Simulation summary

| compound | space group | system | method | E_f [eV atom⁻¹] |
|---|---|---|---|---|
| BiTeI | P3m1 | sheet, 1 layer | PBE+D3(BJ) | -0.40 |
| trigonal Ga2AlAsSb2 | #156 | - | SevenNet-l3i5 (machine-learned potential) | -0.20 |
| Li8Se3S | Pm-3m | - | DFT-PBE | -1.29 |
| monoclinic LiBiSb7InTe14 | #6 | - | DFT (LDA) | -0.21 |